crystal	space group	theory	absorption of a small sphere in water (400 to 700 nm) [μm²/μm³]	absorption of a small sphere in water (700 to 1350 nm) [μm²/μm³]
orthorhombic Mg2Ag3Sn2	Immm	r2SCAN meta-GGA	15	3.8
TaNi2Ir	P4/mmm	r2SCAN meta-GGA	7.3	2.1
orthorhombic Ca2Co2Ir3B4	Fmmm	r2SCAN meta-GGA	16	5.4
trigonal Zr4CNS2	P-3m1	r2SCAN meta-GGA	23	5.5
triclinic Pd2CuZn8	P-1	r2SCAN meta-GGA	18	2.8
tetragonal Sc2RuSi2	P4/mbm	r2SCAN meta-GGA	14	6.5
ZrIrPtIn	I-4m2	r2SCAN meta-GGA	10	3.3
trigonal Sr2Al7	P-3m1	r2SCAN meta-GGA	11	3.2
cubic WFe4Ru	F-43m	r2SCAN meta-GGA	10	3.4
monoclinic BaZrZnAs3	P21/m	r²SCAN+rVV10	16	7.2
orthorhombic La3SnSb2	Immm	r²SCAN+rVV10	15	10
tetragonal SrIr2GeSi	P4/nmm	r2SCAN meta-GGA	21	5.4
SnSb3	Pmm2	r²SCAN+rVV10	6.8	1.9
Sn3Sb	C222	r²SCAN+rVV10	7.0	1.7
Tl2CrBr4	I4/mmm	r²SCAN+U+rVV10	1.7	5.7
trigonal calcium digermanide	P-3m1	r2SCAN meta-GGA	7.5	1.6
monoclinic La2PtAu2	C2/m	r2SCAN meta-GGA	20	7.2
tetragonal Pd8Ga	I4/mmm	r2SCAN meta-GGA	18	3.4
tetragonal La2Au3Ga4Sn	P-4m2	r2SCAN meta-GGA	14	5.7
tetragonal Rh2CrSb	I4/mmm	r2SCAN meta-GGA	13	3.3
hexagonal AuNbSe2	P63/mmc	r2SCAN meta-GGA	8.1	3.7
MgCoNi	Imma	r2SCAN meta-GGA	19	4.2
rhombohedral Mg2NiZn3	R-3m	r2SCAN meta-GGA	12	4.2
tetragonal Gd5Mg3	P4/mmm	r2SCAN meta-GGA	22	6.4